Computed values

| Crystal | System | Functional | Remark | Result |
|---|---|---|---|---|
| 6-layer MoS2 in the AbA/BcB/AbA/BcB/CaC/BcB stacking order | sites lettered from the bottom, anions in capitals | rev-vdW-DF2 | not checked against measurements | in-plane lattice parameter a constrained to the monolayer value 3.163 Å; ΔV (top vacuum − bottom vacuum) -63.5 mV; 2D polarization P_z (+z upward, normal to the layers) -0.562 pC/m |
| parallel bilayer of Bi2SeTe2 sliding from AbCaB CaBcA to AbCaB AbCaB stacking | sites lettered from the bottom, anions in capitals | rev-vdW-DF2 | not checked against measurements | in-plane lattice parameter a constrained to the monolayer value 4.295 Å |
| 6-layer stack of BN in Ab Bc Ca Ab Bc Ab stacking | sites lettered from the bottom, anions in capitals | rev-vdW-DF2 | not checked against measurements | in-plane lattice parameter a constrained to the monolayer value 2.509 Å; ΔV (top vacuum − bottom vacuum) 424.9 mV; 2D polarization P_z (+z upward, normal to the layers) 3.762 pC/m |
| an α-In2Se3-type monolayer of In2O3 | relaxed from a polar start, fourfold metal below and sixfold above | DFT-r2SCAN | not checked against measurements; another form is lower than the polar one | a 3.386 Å; thickness d (outermost atomic plane to outermost atomic plane) 4.83 Å; central-anion displacement above the metal mid-height 0.332 Å; 2D polarization P_z (+z upward, normal to the layers) -21.92 pC/m; electrostatic potential difference (top vacuum minus bottom vacuum) -2.475 V |
| bilayer of MoSSe (S-Mo-Se from the bottom) on MoSSe (Se-Mo-S from the bottom) sliding from AbA BcB to AbA CaC stacking | under a vertical pressure of 1 GPa, sites lettered from the bottom, anions in capitals | optB86b-vdW | not checked against measurements | in-plane lattice parameter a constrained to the monolayer value 3.225 Å; shift in the vacuum electrostatic potential step, Δ(V_above − V_below) 176.6 mV; switchable 2D polarization (half the absolute change in out-of-plane dipole moment per unit area) 0.782 pC/m; C11 component of the monolayer's 2D stiffness tensor 127.1 N/m; C12 component of the monolayer's 2D stiffness tensor 28.4 N/m |
| bilayer of α-In2Se3-type Ga2Te3 (fourfold side down) sliding from AbBcA BcCaB to AbBcA CaAbC stacking | sites lettered from the bottom, anions in capitals | optB86b-vdW | not checked against measurements; a layer's own planes slip at some shifts, so it may keep its form only by symmetry | in-plane lattice parameter a constrained to the monolayer value 4.109 Å |
| parallel-stacked AlS bilayer (GaSe structure) along the AbbA BccB → AbbA CaaC sliding path | sites lettered from the bottom, anions in capitals | DFT (LDA) | not checked against measurements | in-plane lattice parameter a constrained to the monolayer value 3.513 Å; shift in the vacuum electrostatic potential step, Δ(V_above − V_below) -17.9 mV; switchable 2D polarization (half the absolute change in out-of-plane dipole moment per unit area) 0.079 pC/m; barrier to relative in-plane translation of the layers 11.10 meV per unit cell; lateral sliding barrier divided by the in-plane cell area 1.038 meV Å⁻²; ideal interlayer shear strength 260 MPa |
| a bilayer of BiTeCl (Te-Bi-Cl from the bottom) on BiTeCl (Cl-Bi-Te from the bottom) sliding from AcB CbA to AcB AcB stacking | sites lettered from the bottom, anions in capitals | optB86b-vdW | not checked against measurements | in-plane lattice parameter a constrained to the monolayer value 4.236 Å |